DFT results

formula & space group & functional & enthalpy of formation [eV per atom] \\
\hline
Zn4MoN4 & R-3m & r2SCAN meta-GGA & 0.02 \\
Ge2IrO6 & P2_1/c & r2SCAN meta-GGA & -1.52 \\
NiTiSiO5 & Pnma & r2SCAN+U & -2.73 \\
lanthanum nickel manganite (La2NiMnO6) & C2 & r2SCAN+U & -2.78 \\